{"compound": "F_O in a-InGaZnO4", "system": "O site with d(O–Zn) = 1.96 Å and d(O–In) = 2.03, 2.08 Å in the defect-free cell", "method": "hybrid DFT (HSE06)", "remark": "a learned potential made the glass; not checked against measurements; one site in one model", "reaction energy ΔE for V_O (charge 0) + ½F2 → filled site (charge +1) with E_F at the conduction band minimum (negative if favourable) [eV]": -3.72, "reaction energy ΔE for V_O (charge +2) + ½F2 → filled site (charge +1) with E_F at the conduction band minimum (negative if favourable) [eV]": -3.89}
{"compound": "one Cl atom replacing one O atom in amorphous In-Ga oxide (In:Ga atomic ratio 1:1)", "system": "O site with d(O–Ga) = 1.83 Å and d(O–In) = 2.11, 2.16 Å in the defect-free cell", "method": "HISS", "remark": "a learned potential made the glass; not checked against measurements; one site in one model", "reaction energy ΔE for V_O (charge 0) + ½Cl2 → filled site (charge +1) with E_F at the conduction band minimum (negative if favourable) [eV]": -1.95, "reaction energy ΔE for V_O (charge +2) + ½Cl2 → filled site (charge +1) with E_F at the conduction band minimum (negative if favourable) [eV]": -3.51}